First-principles data

[DFT (PBEsol)] LiAsSe2 (C2/m), neutral lithium monovacancy (VLi), 32-atom supercell, elemental reference states: E_form = 2.92 eV